Calculated properties

| Compound | Space group | Case | Theory | Remark | Result |
|---|---|---|---|---|---|
| TaMo3S7Se | P3m1 | neutral Se-on-S antisite defect (SeS) (site 3 of 7), 48 atoms per supercell | GFN1-xTB (tight binding) | doubtful: it relaxed to a cell whose proportions differ from the given one's by over 8% | density of states within about 0.4 eV of the Fermi level 0.194 states/eV per atom |
| WMo3N2 | P-4m2 | - | r²SCAN | - | density of states within about 0.4 eV of the Fermi level 0.614 states/eV per atom |
| Mg12RhIn3 | P4/mmm | Tl on the In site (TlIn) (site 2 of 2), on 1 of 6 sublattice sites | r²SCAN | - | density of states within about 0.4 eV of the Fermi level 0.407 states/eV per atom |
| Y2Cu2Te | P-6m2 | Ni on the Cu site (NiCu) (site 2 of 2), on 1 of 12 sublattice sites | r²SCAN | - | density of states within about 0.4 eV of the Fermi level 0.603 states/eV per atom |
| Co4NiCu | P3m1 | Fe on the Co site (FeCo) (site 4 of 8), 12.5% Fe substitution | HISS | doubtful: the cell isn't fully relaxed | density of states within about 0.4 eV of the Fermi level 0.277 states/eV per atom; spin polarisation near the Fermi level -20.68 %; net spin moment of the cell 18.55 μB; largest spin moment on one atom 3.199 μB |
| Pt2Si (diplatinum silicide) | I4/mmm | Ga on the Pt site (GaPt), 6.25% Ga substitution | r²SCAN | - | density of states within about 0.4 eV of the Fermi level 0.338 states/eV per atom |
| Ti4Co7Ge6 | Im-3m | Nb substituting for Ti, 1 in 8 | AM05 | - | density of states within about 0.4 eV of the Fermi level 0.818 states/eV per atom |
| Co6HfZr2Si6 | I4/mmm | Ni on the Co site (NiCo) (site 2 of 2), 4.17% Ni substitution | r²SCAN+rVV10 | - | density of states within about 0.4 eV of the Fermi level 0.496 states/eV per atom |
| Sc5Cu2 | C2/c | neutral Cu-on-Sc antisite (next to 2 Cu), 28-atom cell | HSE | - | density of states within about 0.4 eV of the Fermi level 0.610 states/eV per atom |
| Ti2Ni2CuAl5 | P4/mbm | - | GGA-PBEsol | - | density of states within about 0.4 eV of the Fermi level 0.475 states/eV per atom; shear modulus (Hill average) 69.89 GPa; Young's modulus (Hill average) 178.9 GPa; elastic constant C11 197.5 GPa; elastic constant C12 111.5 GPa; elastic constant C13 95.43 GPa |
| ordered Sn0.5Ge0.125Si0.375 | R3m | Al on the Sn site (AlSn) (site 1 of 4), on 1 of 16 sublattice sites | GGA-PBEsol | - | density of states within about 0.4 eV of the Fermi level 0.202 states/eV per atom |
| Pd20Te7 | R-3 | I substituting for Te (12-fold site), 1 in 14 | rMS-RPBEl | - | density of states within about 0.4 eV of the Fermi level 0.452 states/eV per atom |